DFT results

Compound  Symmetry  System  Theory  Result
HfPS  C2/m  -  HSE06  computed band gap Eg 0.00 eV
Sr2ZnMoO6  Fm-3m  without spin polarization  r2SCAN  ρ 5.77 g/cm^3; E_coh per atom 5.36 eV/atom